Simulation summary

Compound & Case & Theory & Remark & Ni 2p3/2 core-level binding energy relative to E$_{F}$ (calibrated against one experimental peak) [eV] \\
\hline
bare Pnma-NiSi(010) (shortest cell edge along b) & surface Ni atom (bonded to 6 Si, and to Hf of the adsorbate; 1.4 Å below the adsorbate-free surface's top heavy atom; one of 2 alike) beside intact adsorbed HfI4, adsorption density 0.89 nm⁻² & r²SCAN ΔSCF on r²SCAN+rVV10 geometries & its lab check passed, but had no case like this; the thin slab distorts; the surface is metastable, as it has a lower form; partly dissociated, with a bond stretched by over 18%; its calibration, in a metal, may not carry over; at best metastable, as a reacted form is lower & 853.33 \\